| Formula | Symmetry | Functional | Remark | Mixing enthalpy with respect to Pm3̄m SrTiO₃ and Pm3̄m SrHfO₃ [meV/atom] |
|---|---|---|---|---|
| Sr2HfTiO6 | Fm-3m | PBE+U | doubtful: it includes the strain energy of another functional's geometry | 2.608 |